Computed values

We ran r2SCAN+rVV10 on Cs3NaCuSiAs3 in P-6 and found that its calculated VBM–CBM gap is 0.68 eV.
We ran r2SCANh on YTiTaO6 (yttrium titanium tantalate) in P21/c and found that its cell volume per atom is 11.7 Å^3/atom.